At the PET-OMAD-S (machine-learned potential) level, MgHf2Zr (space group P4mm) shows a lowest zone-center optical phonon frequency (negative if imaginary) of 89.50 cm⁻¹.
At the DFT-PBEsol level, ZrNi2Si (space group P6_3/mmc, no. 194) shows a lowest zone-center optical phonon frequency (negative if imaginary) of 136.2 cm⁻¹.
At the DFT-PBEsol level, MgAu5Cu4 (space group P4/mmm, no. 123) shows a lowest zone-center optical phonon frequency (negative if imaginary) of 47.06 cm⁻¹.
According to DFT-PBEsol, MoNi2 (space group Cmcm, no. 63) has a lowest zone-center optical phonon frequency (negative if imaginary) of 153.3 cm⁻¹.
According to MACE-MPA-0 (machine-learned potential), Mg2RuSn (space group P6_3/mmc, no. 194) has a lowest zone-center optical phonon frequency (negative if imaginary) of 65.91 cm⁻¹.
At the DFT-PBEsol level, Fe4Co3PtNi2 (space group P4mm, no. 99) shows a lowest zone-center optical phonon frequency (negative if imaginary) of 77.15 cm⁻¹.
According to MACE-MPA-0 (machine-learned potential), Ca2LaNi (space group P4mm, no. 99) has a lowest zone-center optical phonon frequency (negative if imaginary) of 48.50 cm⁻¹.
According to PET-OMat-S (machine-learned potential), Mn2Co4Ga2C (space group I4/mmm, no. 139) has a lowest zone-center optical phonon frequency (negative if imaginary) of 86.17 cm⁻¹.
According to SevenNet-0 (machine-learned potential), Ta2Ni2GeSi (space group Pmc2_1, no. 26) has a lowest zone-center optical phonon frequency (negative if imaginary) of 70.38 cm⁻¹.
According to PET-OMAD-S (machine-learned potential), Rb2MgClBr3 (space group Immm, no. 71) has a lowest zone-center optical phonon frequency (negative if imaginary) of 38.72 cm⁻¹.
At the DFT-PBEsol level, Fe2Co2Ni (space group I4mm, no. 107) shows a lowest zone-center optical phonon frequency (negative if imaginary) of 114.8 cm⁻¹.
According to rVV10, Cr3CoTe8 (space group C2/m) has a lowest zone-center optical phonon frequency (negative if imaginary) of 39.37 cm⁻¹.
At the SevenNet-l3i5 (machine-learned potential) level, Pd4Au5 (space group I4/mmm, no. 139) shows a lowest zone-center optical phonon frequency (negative if imaginary) of 71.76 cm⁻¹.
According to DFT-PBEsol, Ba2Cu3Se2O2 (space group I4/mmm, no. 139) has a lowest zone-center optical phonon frequency (negative if imaginary) of 52.45 cm⁻¹.
According to DFT-PBEsol, Mg3YCu3 (space group P63/m) has a lowest zone-center optical phonon frequency (negative if imaginary) of 48.27 cm⁻¹.
At the PET-OMat-S (machine-learned potential) level, Ti2CrRh (space group P4/mmm, no. 123) shows a lowest zone-center optical phonon frequency (negative if imaginary) of 157.3 cm⁻¹.